Simulation summary

| crystal | symmetry | functional | shear modulus [GPa] | Young's modulus [GPa] | Poisson ratio | density [g/cm³] | hydrostatic bulk modulus [GPa] | universal anisotropy index |
|---|---|---|---|---|---|---|---|---|
| Rh₃HfSc₂ | Cmmm, #65 | r²SCAN | 25.7 | 73.2 | 0.42 | 9.48 | 151 | 9.6 |